DFT results

Task: estimate the DFT (PBEsol) result for CrB-type CoY.
Answer: density of states within about 0.2 eV of the Fermi level 0.948 states/eV per atom and mean Fermi velocity 1.703 10⁵ m/s

Q: What does DFT (PBEsol) give for IrCu2Al (P2/m)?
A: The density of states within about 0.2 eV of the Fermi level is 0.372 states/eV per atom, the mean Fermi velocity is 5.961 10⁵ m/s, the shear modulus (Hill average) is 75.28 GPa, the Young's modulus (Hill average) is 200.7 GPa, the Drude plasma energy (mean over directions) is 5.938 eV and the resistivity times mean free path, ρλ (mean over directions) is 10.44 10⁻¹⁶ Ω m².

Task: estimate the optB88-vdW result for CuMoNbZr (F4̄3m).
Answer: density of states within about 0.2 eV of the Fermi level 0.881 states/eV per atom and mean Fermi velocity 3.802 10⁵ m/s

Task: estimate the DFT (PBEsol) result for Co₄GeMn₃ (I4/mmm) ((100) biaxial strain, ε = +0.8%).
Answer: density of states within about 0.2 eV of the Fermi level 0.588 states/eV per atom, spin polarisation near the Fermi level 98.33 %, largest spin moment on one atom 2.913 μB, energy relative to the unstrained cell 1.925 meV/atom and mean in-plane stress, positive in tension 3.339 GPa